Formula & Case & Theory & Remark & Increase in resistance-area product over the clean boundary [fΩ m²] & Resistance–area product (RA) [fΩ m²] & Mean reflection coefficient for electrons [%] & Conductance per area from the Landauer formula [×10¹⁵ S/m²] \\
\hline
H at the (11-21)[1-100] symmetric tilt grain boundary in hcp Ru & interstitial, 4.77 solute atoms per nm² & r²SCAN + Landauer transport & this method missed its lab check on pure metals' clean boundaries; the solute hardly binds there; the solute's site lies off the boundary plane & 0.048 & 0.443 & 41.0 & 0.9256 \\
Zn_Ni substitution at the Σ3 (112)[1$\bar{1}$0] STGB in CsCl-type NiAl & solute coverage of 4.98 nm⁻² & r²SCAN + Landauer transport & this method missed its lab check on pure metals' clean boundaries; may not be converged & 0.096 & 0.387 & 28.9 & 0.7458 \\
Si-doped Σ17(530)[001] symmetric tilt grain boundary in bcc Mo & taking the place of molybdenum atoms, 3.46 solute atoms per square nanometre & r²SCAN + Landauer transport & this method missed its lab check on pure metals' clean boundaries; may not be converged & -0.029 & 0.831 & 49.9 & 0.6005 \\
N at the fcc Cu Σ13(431)[$\bar{1}$11] STGB & interstitial solute, areal density 3.07 nm⁻² & PBEsol + Landauer transport & the same calculation in r2SCAN missed its lab check on pure metals' clean boundaries; the solute changed the boundary's structure; may not be converged & 0.433 & 0.574 & 39.9 & 0.6956 \\